Computed values

Task: estimate the DFT-LDA result for Cu2Au4Sc2B (#139).
Answer: theoretical energy band gap 0.00 eV

Q: What does HISS give for Mo2Ti (#227)?
A: The theoretical energy band gap is 0.00 eV.

Task: estimate the hybrid DFT (HSE06) result for CdCu2SiSSe3 (#8).
Answer: theoretical energy band gap 1.69 eV

Q: What does hybrid DFT (HSE06) give for AlYN2 (#10)?
A: The theoretical energy band gap is 1.85 eV.